PET-MAD-S 1.6 (machine-learned potential) run on Y2Al3As2 (C2/m), (001) surface, 7.0 Å film finished: surface energy = 0.76 J/m2